Computed values

Sn2IrLa6 (space group P-62m, No. 189) | OFR2 (remark: doubtful: it includes the strain energy of another functional's geometry) | heat of formation: -0.67 eV atom⁻¹
ordered HfSe1.75Te0.25 (space group P3m1, No. 156) | rev-vdW-DF2 | heat of formation: -1.28 eV atom⁻¹
Cu2Rh (space group P-3m1, No. 164) | HSE06 (remark: doubtful: it includes the strain energy of another functional's geometry) | heat of formation: 0.02 eV atom⁻¹
HfSn2S2Se4 (space group C2/m), sheet, 1 layer | rev-vdW-DF2 (remark: doubtful: it includes the strain energy of another functional's geometry) | heat of formation: -0.61 eV atom⁻¹
AsP3 (space group P-1, No. 2) | r2SCAN+D3(BJ) | heat of formation: 0.02 eV atom⁻¹
Zn3CdSe3Te (space group Imm2, No. 44) | r2SCAN | heat of formation: -0.73 eV atom⁻¹
WTa3B4 (space group Cm, No. 8) | r2SCAN | heat of formation: -0.75 eV atom⁻¹
Rb2PdH4 (space group P42/mnm) | PET-OMAD-S (machine-learned potential) | heat of formation: -0.30 eV atom⁻¹
CoMoVTi (space group F-43m, No. 216) | MACE-MPA-0 (machine-learned potential) | heat of formation: -0.19 eV atom⁻¹
Mg2MnSe3 (space group Imm2) | LDA (remark: not the ground state; doubtful: it includes the strain energy of another functional's geometry) | heat of formation: -0.83 eV atom⁻¹
Ga4Ti2Ca (space group I4/mmm, No. 139) | PBEsol | heat of formation: -0.49 eV atom⁻¹
PtIr4V5 (space group P4/mmm, No. 123) | r2SCAN | heat of formation: -0.57 eV atom⁻¹